Computed values

Crystal; Symmetry; Method; Specific surface energy [J/m2]
Ca₂As₃(100) surface; P2/c; DFT (r2SCAN); 0.6